Computed values

Crystal & Symmetry & Case & Theory & Result \\
\hline
CaRu$_{2}$Al$_{3}$ & P4/mmm, No. 123 & - & SevenNet-0 (machine-learned potential) & lowest optical phonon at the zone centre (negative if imaginary) 82.98 cm⁻¹ \\
ZrTaVSi6 & P2 & - & PET-OMAD-S (machine-learned potential) & lowest optical phonon at the zone centre (negative if imaginary) 121.6 cm⁻¹ \\
AgGaTe2 & I-42d & -2.25% uniaxial strain along [110] & HSE06 & lowest optical phonon at the zone centre (negative if imaginary) 32.74 cm⁻¹ \\
Sn$_{3}$S$_{2}$Te$_{4}$ & P3m1, No. 156 & - & rVV10 & lowest optical phonon at the zone centre (negative if imaginary) -28.07 cm⁻¹ \\
MgInCu$_{3}$Ag & R3m, No. 160 & - & r2SCAN & lowest optical phonon at the zone centre (negative if imaginary) 52.33 cm⁻¹ \\
Y6Pd2LiZn3 & I4mm & on the lattice of Y6Pd2LiAg3 & MACE-MPA-0 (machine-learned potential) & lowest optical phonon at the zone centre (negative if imaginary) 50.20 cm⁻¹ \\
Ta4Cr & R-3m & - & HSE06 & lowest optical phonon at the zone centre (negative if imaginary) 124.1 cm⁻¹ \\
CsTiO$_{6}$Br & P312, No. 149 & - & MACE-MPA-0 (machine-learned potential) & lowest optical phonon at the zone centre (negative if imaginary) 24.23 cm⁻¹ \\
YNbO$_{4}$ (yttrium niobate) & I4$_{1}$/amd, No. 141 & - & r2SCAN & lowest optical phonon at the zone centre (negative if imaginary) 87.26 cm⁻¹; mean electronic relative permittivity 3.771; long-wavelength refractive index (mean over directions) 1.942; birefringence (extraordinary less ordinary index) 0.146 \\
BaSnF6 & R-3m & on the lattice of BaIrF6 & r2SCAN & lowest optical phonon at the zone centre (negative if imaginary) -64.57 cm⁻¹ \\
ScW$_{5}$ & Cmmm, No. 65 & - & PET-OMAD-S (machine-learned potential) & lowest optical phonon at the zone centre (negative if imaginary) 139.0 cm⁻¹ \\
TiPt$_{4}$Al & Cmmm, No. 65 & ε$_{biax}$ = +3% in the (001) plane, all other strains zero & HSE06 & lowest optical phonon at the zone centre (negative if imaginary) 45.96 cm⁻¹ \\
SrAg$_{2}$P & I-4m2, No. 119 & - & PBEsol & lowest optical phonon at the zone centre (negative if imaginary) 61.75 cm⁻¹ \\
ordered In$_{0.2}$Al$_{0.8}$As$_{0.8}$Sb$_{0.2}$ & R3m, No. 160 & - & PET-MAD-S 1.6+D3(BJ) (machine-learned potential) & lowest optical phonon at the zone centre (negative if imaginary) 39.58 cm⁻¹; mean lattice thermal conductivity at 300 K 24.33 W/(m K); lattice thermal conductivity across the c axis at 300 K 30.18 W/(m K); lattice thermal conductivity along the c axis at 300 K 12.63 W/(m K); mean lattice thermal conductivity at 300 K with a single isotope of each element 24.47 W/(m K) \\
LaSc$_{4}$ & I4/mmm, No. 139 & -1.2% uniaxial strain parallel to [001] & SevenNet-l3i5 (machine-learned potential) & lowest optical phonon at the zone centre (negative if imaginary) 63.03 cm⁻¹ \\
CuAlSnSe$_{4}$ & I-4, No. 82 & - & LDA & lowest optical phonon at the zone centre (negative if imaginary) 67.41 cm⁻¹ \\
ordered BaScAs$_{0.5}$P$_{0.5}$ & Imma, No. 74 & - & PET-OMAD-S (machine-learned potential) & lowest optical phonon at the zone centre (negative if imaginary) 48.63 cm⁻¹ \\
CsRb$_{2}$BiF$_{6}$ & R3, No. 146 & ε$_{biax}$ = +1% in the (0001) plane, all other strains zero & r2SCAN & lowest optical phonon at the zone centre (negative if imaginary) 60.87 cm⁻¹; mean electronic relative permittivity 2.156; long-wavelength refractive index (mean over directions) 1.468; birefringence (extraordinary less ordinary index) -0.017 \\
MoSi2-type Ti$_{2}$Pd & I4/mmm, No. 139 & +0.75% isotropic strain within the (110) plane & PBEsol & lowest optical phonon at the zone centre (negative if imaginary) 150.8 cm⁻¹ \\
Ta5Pt & C2/m & +1.5% biaxial strain in the (100) plane, other dimensions held & SevenNet-0 (machine-learned potential) & lowest optical phonon at the zone centre (negative if imaginary) 42.98 cm⁻¹ \\
PdPbF$_{6}$ & R-3, No. 148 & +2% isotropic strain within the (0001) plane & r2SCAN & lowest optical phonon at the zone centre (negative if imaginary) 89.09 cm⁻¹; mean electronic relative permittivity 3.482; long-wavelength refractive index (mean over directions) 1.866 \\
LuSc$_{2}$S$_{4}$ & C2/m, No. 12 & - & r2SCAN & lowest optical phonon at the zone centre (negative if imaginary) 114.6 cm⁻¹ \\
LuCuO$_{2}$ & R-3m, No. 166 & +2% isotropic strain within the (10-10) plane & MACE-MPA-0 (machine-learned potential) & lowest optical phonon at the zone centre (negative if imaginary) 102.4 cm⁻¹ \\
MgInAlTe4 & I-4 & +1% uniaxial strain along [100] & r2SCAN & lowest optical phonon at the zone centre (negative if imaginary) 56.10 cm⁻¹; mean electronic relative permittivity 6.891; long-wavelength refractive index (mean over directions) 2.625 \\